Simulation summary

We ran r2SCAN on chalcopyrite AgGaS2 (I-42d) and found that its wavenumber of the lowest-lying optical phonon at the Brillouin zone centre (negative if imaginary) is 34.43 cm^-1, its average κL at 300 K is 1.296 W/(m K) and its κ_lat ⊥ c at 300 K is 1.351 W/(m K). Experiment gives AgGaS2 (I-42d) a thermal conductivity of 0.015 W/(cm K) (chalcopyrite) and a thermal conductivity of 1.5 W/(m K) (in the basal plane, 293 K).

When Cs3CuF6 (P-1) (pressure: 2 GPa) is calculated with HSE06, the wavenumber of the lowest-lying optical phonon at the Brillouin zone centre (negative if imaginary) is 31.85 cm^-1.

When W2TiSiC4 (P3m1) ((0001) biaxial strain, ε = +1%) is calculated with HSE06, the wavenumber of the lowest-lying optical phonon at the Brillouin zone centre (negative if imaginary) is 55.24 cm^-1.

We ran PBEsol on CaIrSn (P4/nmm) (+3% (001) biaxial strain, out-of-plane dimension fixed) and found that its wavenumber of the lowest-lying optical phonon at the Brillouin zone centre (negative if imaginary) is 75.44 cm^-1.

When MgZn2As2 (P-3m1) (in the MgZn2P2 lattice) is calculated with r2SCAN, the wavenumber of the lowest-lying optical phonon at the Brillouin zone centre (negative if imaginary) is 87.81 cm^-1.

When Nb3Mo5 (Fmmm) is calculated with PET-MAD-S 1.6 (machine-learned potential), the wavenumber of the lowest-lying optical phonon at the Brillouin zone centre (negative if imaginary) is 129.1 cm^-1.

When ordered Mg0.5Zn0.5S0.25Te0.75 (Pmm2) is calculated with r2SCAN, the wavenumber of the lowest-lying optical phonon at the Brillouin zone centre (negative if imaginary) is 49.08 cm^-1.

When Cd2MnI5Cl (Cm) (ε_[100] = -3%, uniaxial) is calculated with r2SCAN+rVV10, the wavenumber of the lowest-lying optical phonon at the Brillouin zone centre (negative if imaginary) is 38.47 cm^-1.

We ran PET-OMat-S (machine-learned potential) on Ca2Pd3Si (R-3m) (+2% biaxial strain in the (11-20) plane, other dimensions held) and found that its wavenumber of the lowest-lying optical phonon at the Brillouin zone centre (negative if imaginary) is 78.28 cm^-1.

When TaCoIrAl (Pmmm) is calculated with MACE-MPA-0 (machine-learned potential), the wavenumber of the lowest-lying optical phonon at the Brillouin zone centre (negative if imaginary) is 76.27 cm^-1.

We ran PBEsol on LiNbO3-type ZnTiO3 (R3c) (ε_[1-100] = -0.8%, uniaxial) and found that its wavenumber of the lowest-lying optical phonon at the Brillouin zone centre (negative if imaginary) is 123.3 cm^-1, its average electronic part of the relative permittivity is 6.159 and its n∞ (orientational average) is 2.482.

When Ge3CO8 (P1) (in the Si3CO8 lattice) is calculated with PBEsol, the wavenumber of the lowest-lying optical phonon at the Brillouin zone centre (negative if imaginary) is 29.32 cm^-1.

When Nb7Pt (P4/mmm) is calculated with PBEsol, the wavenumber of the lowest-lying optical phonon at the Brillouin zone centre (negative if imaginary) is 104.7 cm^-1.

We ran r2SCAN+D3(BJ)-ATM on SrSiF6 (R-3) (in the CaSiF6 lattice) and found that its wavenumber of the lowest-lying optical phonon at the Brillouin zone centre (negative if imaginary) is 114.6 cm^-1, its average electronic part of the relative permittivity is 1.996, its n∞ (orientational average) is 1.413 and its Δn (ne − no) is -0.002.

We ran PET-OMAD-S (machine-learned potential) on B3Al4P3As4 (R3m) and found that its wavenumber of the lowest-lying optical phonon at the Brillouin zone centre (negative if imaginary) is 45.38 cm^-1, its average κL at 300 K is 23.87 W/(m K), its κ_lat ⊥ c at 300 K is 30.28 W/(m K), its lattice thermal conductivity κL along c at 300 K is 11.04 W/(m K) and its average κL at 300 K (isotopically pure) is 24.02 W/(m K).

When Mg2SSe (I-42d) (-1% biaxial strain in the (001) plane) is calculated with PBEsol, the wavenumber of the lowest-lying optical phonon at the Brillouin zone centre (negative if imaginary) is 83.29 cm^-1, the average κL at 300 K is 10.32 W/(m K), the κ_lat ⊥ c at 300 K is 10.25 W/(m K), the lattice thermal conductivity κL along c at 300 K is 10.47 W/(m K) and the average κL at 300 K (isotopically pure) is 10.76 W/(m K).

We ran r2SCAN on Hg4SSeTe2 (I-42m) (+2.4% uniaxial strain along [110], other dimensions held) and found that its wavenumber of the lowest-lying optical phonon at the Brillouin zone centre (negative if imaginary) is 12.88 cm^-1.

We ran PBEsol on HfRu2Cd (P4/mmm) and found that its wavenumber of the lowest-lying optical phonon at the Brillouin zone centre (negative if imaginary) is 68.32 cm^-1.

When ordered AgBSe0.5Te1.5 (C2) ((001) biaxial strain, ε = -1.5%) is calculated with PBEsol, the wavenumber of the lowest-lying optical phonon at the Brillouin zone centre (negative if imaginary) is 31.19 cm^-1.

We ran r2SCAN on MgZrIrAl (F-43m) and found that its wavenumber of the lowest-lying optical phonon at the Brillouin zone centre (negative if imaginary) is 150.8 cm^-1.

We ran PET-OMat-S (machine-learned potential) on InAu2Sb (R-3m) (+1.6% uniaxial strain along [1-100]) (remark: doubtful: it relaxed to a cell whose proportions differ from the given one's by over 8%) and found that its wavenumber of the lowest-lying optical phonon at the Brillouin zone centre (negative if imaginary) is 70.64 cm^-1.

When ordered Y2Hf0.5Zr0.5N3 (C2/m) is calculated with PET-MAD-S 1.6 (machine-learned potential), the wavenumber of the lowest-lying optical phonon at the Brillouin zone centre (negative if imaginary) is 114.1 cm^-1.

When B19 VPt (Pmma) (+4.5% uniaxial strain along [001]) is calculated with MEAM (force field), the wavenumber of the lowest-lying optical phonon at the Brillouin zone centre (negative if imaginary) is 77.86 cm^-1.

We ran PBEsol on Li2CdGeS3Se (Cm) and found that its wavenumber of the lowest-lying optical phonon at the Brillouin zone centre (negative if imaginary) is 64.01 cm^-1.